Calculated properties

iron carbide [#182], neutral native carbon interstitial, 24-atom host supercell by HISS -> electronic density of states near the Fermi level (within about 0.4 eV) 0.188 states/eV per atom, spin polarisation near the Fermi level -38.70 %, total spin magnetic moment of the cell 43.83 μB, maximum spin magnetic moment on a single atom 2.744 μB
Y$_{2}$RuPt$_{3}$Ga$_{4}$ [#115], neutral antisite platinum on the gallium sublattice (site 1 of 3), 30-atom host supercell by BEEF-vdW -> electronic density of states near the Fermi level (within about 0.4 eV) 0.495 states/eV per atom
Nb$_{8}$Pt [#69] by r²SCAN -> electronic density of states near the Fermi level (within about 0.4 eV) 0.858 states/eV per atom
Co$_{7}$Ag$_{5}$Cu$_{2}$ [#156], nickel incorporated on the cobalt sublattice (site 1 of 7), x_Ni = 3.57% by vdW-DF2 -> electronic density of states near the Fermi level (within about 0.4 eV) 0.753 states/eV per atom, spin polarisation near the Fermi level -60.16 %, total spin magnetic moment of the cell 46.45 μB, maximum spin magnetic moment on a single atom 1.739 μB
CaCoGa4 [Pmma], neutral Ga-on-Ca antisite, 24-atom cell by r²SCAN -> electronic density of states near the Fermi level (within about 0.4 eV) 0.360 states/eV per atom
Pd$_{3}$CuGa$_{2}$ [#72] by HSE12s -> electronic density of states near the Fermi level (within about 0.4 eV) 0.212 states/eV per atom
MoSi [#129] by r2SCAN+SOC -> electronic density of states near the Fermi level (within about 0.4 eV) 0.337 states/eV per atom
hexagonal ditantalum nitride [#162] by PBEsol -> electronic density of states near the Fermi level (within about 0.4 eV) 0.370 states/eV per atom
WCo$_{2}$Ga [#123] by PBEsol -> electronic density of states near the Fermi level (within about 0.4 eV) 0.627 states/eV per atom
Ti6GeSi2 [P31m] by r2SCAN-L -> electronic density of states near the Fermi level (within about 0.4 eV) 0.688 states/eV per atom
IrB$_{3}$ [#194] by r2SCAN+D3(BJ)+SOC -> electronic density of states near the Fermi level (within about 0.4 eV) 0.364 states/eV per atom
CoCu$_{2}$Al$_{3}$ [#156], neutral carbon at an interstitial site, 54-atom host supercell by PBEsol -> electronic density of states near the Fermi level (within about 0.4 eV) 0.471 states/eV per atom, spin polarisation near the Fermi level -10.43 %, total spin magnetic moment of the cell 3.634 μB, maximum spin magnetic moment on a single atom 0.562 μB
YTaN$_{2}$ [#166], lanthanum incorporated on the yttrium sublattice, 1 out of 7 by rev-vdW-DF2 -> electronic density of states near the Fermi level (within about 0.4 eV) 0.339 states/eV per atom
Y$_{6}$Ge$_{2}$SbSe$_{3}$ [#2], neutral antisite antimony on the yttrium sublattice (next to 1 Ge, 2 Sb and 3 Se), 36-atom host supercell by HSE06 -> electronic density of states near the Fermi level (within about 0.4 eV) 0.184 states/eV per atom
TiRh3 [Pm-3m], Y substituting for Ti, 25% Y by HSE12s -> electronic density of states near the Fermi level (within about 0.4 eV) 0.594 states/eV per atom
Ti$_{5}$VC$_{3}$ [#65], hafnium incorporated on the vanadium sublattice, 1 out of 4 by r2SCAN+SOC -> electronic density of states near the Fermi level (within about 0.4 eV) 0.595 states/eV per atom
Ag$_{3}$In$_{5}$Sn [#8], neutral silver vacancy defect (next to 2 Ag, 6 In and 2 Sn), 27-atom host supercell by SCAN+rVV10 -> electronic density of states near the Fermi level (within about 0.4 eV) 0.388 states/eV per atom
Zr$_{3}$AlN [#63], hafnium incorporated on the zirconium sublattice (14-fold site), x_Hf = 8.33% by rev-vdW-DF2 -> electronic density of states near the Fermi level (within about 0.4 eV) 0.618 states/eV per atom
Nb$_{2}$PtSi$_{2}$ [#127], neutral silicon vacancy defect, 30-atom host supercell by rev-vdW-DF2 -> electronic density of states near the Fermi level (within about 0.4 eV) 0.571 states/eV per atom
In3Se2 [R-3m], neutral Ar interstitial, 35-atom cell by r2SCAN+D3(BJ)-ATM -> electronic density of states near the Fermi level (within about 0.4 eV) 0.224 states/eV per atom
Hf$_{5}$C$_{4}$N [#12], titanium incorporated on the hafnium sublattice (site 1 of 3), 1 out of 15 by r²SCAN -> electronic density of states near the Fermi level (within about 0.4 eV) 0.150 states/eV per atom
HfTaNbC$_{3}$ [#99], neutral hafnium vacancy defect (site 1 of 2), 48-atom host supercell by PBEsol -> electronic density of states near the Fermi level (within about 0.4 eV) 0.295 states/eV per atom
LaInAl [#187], neutral antisite aluminum on the indium sublattice, 36-atom host supercell by PBEsol -> electronic density of states near the Fermi level (within about 0.4 eV) 0.570 states/eV per atom
TiV$_{2}$Mn [#71] by HSE06 -> electronic density of states near the Fermi level (within about 0.4 eV) 0.754 states/eV per atom